Calculated properties

oxygen interstitial near the heterointerface of an amorphous HfO$_{2}$ film on amorphous SiO$_{2}$, distance to interface 1 = 4.0 Å, in a-SiO$_{2}$, CN(O) = 2 at q = +2, CN(Hf) = 3 at q = -2, E$_{F}$ - E$_{VBM}$(a-HfO$_{2}$) = 0, μ referenced to O$_{2}$ molecules
functional: DFT (r2SCAN)
remark: one site in one model; the defect moves or rebonds away from this site; not checked against measurements
defect formation energy in charge state 0: 1.40 eV

Hf(N(CH3)2)Cp(NH) adsorbed on Hf/N-terminated HfN(100)
functional: r²SCAN+rVV10//rev-vdW-DF2
remark: the same calculation in rev-vdW-DF2 missed its lab check
formation energy relative to Hf(s), CH$_{4}$(g), NH$_{3}$(g) and H$_{2}$(g): 3.21 eV

interstitial H near the interface of nitrided SiO2 on Si(110), in a-SiO$_{2}$, 5.1 Å from interface 2, bonded to 1 O when q = +1 and to 1 Si when q = -1, E$_{F}$ − E$_{VBM}$(Si) = 0, H$_{2}$ molecular reference
functional: DFT (r2SCAN)
remark: one site in one model; its depth differs with its charge; not checked against measurements
defect formation energy in charge state +1: 0.92 eV
defect formation energy in charge state -1: 1.77 eV

near-interface N_O in an a-SiO$_{2}$/a-InGaZnO$_{4}$ stack, 0.3 Å into the amorphous SiO2 from interface 1, at a site bonded to 1 In + 1 Si + 1 Zn, Fermi level at the VBM of amorphous InGaZnO4, against N2 molecules and O2 molecules
functional: DFT (r2SCAN)
remark: one site in one model; not checked against measurements
defect formation energy in charge state 0: 4.76 eV